DFT results

Compound  Case  Functional  Remark  Isotropic HFCC for ¹³C [MHz]  b(¹³C) (where A∥ = a + 2b) [MHz]
cubic diamond (carbon)  Mo_C defect, charge +1, spin 1/2, about C2v symmetry, nucleus: C with 4 C at 1.52 to 1.55 Å, 3.97 Å from the atom with the most spin, mean of 4 alike  r²SCAN on HSE06 geometries  in a test radical the isotropic part was over 25% off the all-electron value  1.79  0.54